monoclinic Ge2 La1 Mo2 O16 Y3 (C2) was studied in GGA-PBEsol, where its V/N equals 12.1 Å3/atom.